DFT results

Au3ScO6 (P-3m1) by r2SCAN+rVV10 => E_form -1.06 eV atom⁻¹
BaRh4Al2P2 (I4/mmm) by r²SCAN => E_form -1.07 eV atom⁻¹
CuAlSeS (Pmc2_1) by r2SCAN+rVV10 => average volume per atom 19.7 Å3/atom
DyZrGa6 (Fm-3m) by BEEF-vdW (remark: 4f levels left out) => calculated E_gap 0.00 eV
solid solution of 30 mol% GaP in GaAs, Be-doped at a level of 10^19.24 cm⁻³, grown under hydrogen (10^−2 bar, 1000 °C, anion share 0.8) and thermally annealed at 500 °C by r2SCAN (remark: in holes, at the solubility limit) => log₁₀ of the upper limit on doping in cm⁻³ 20.30
RhIrCu2 (R-3m) by r²SCAN => average volume per atom 13.0 Å3/atom
ThSnI6 (P-31c) by r2SCAN+rVV10 => average volume per atom 44.8 Å3/atom
ordered In0.5Al0.5F3 (R-3) by r2SCAN+rVV10 => hole effective mass in the heaviest direction 6.88 m₀, vertical energy spacing from the valence band edge to the next band below 0.12 eV, minimum CB to CB+1 separation ΔE_min around the CBM 5.00 eV, smallest energy separation to the next band among states near the valence band maximum 0.00 eV
LiSc2Po2Te2(0001) surface (P-3m1) by r2SCAN+rVV10 => specific surface energy 0.17 J/m^2
K8(O2)(PO4)2 (C2/m) by r²SCAN => average volume per atom 18.0 Å3/atom
potassium carbide (K2C2) (Immm) by r2SCAN+rVV10 => net spin moment 0.00 μB/atom
YAlF6 (R-3) by r2SCAN+rVV10 => ρ 3.61 g/cm^3, signed distance to the hull of all other phases (positive above) 63 meV/atom, E_coh per atom 5.84 eV atom⁻¹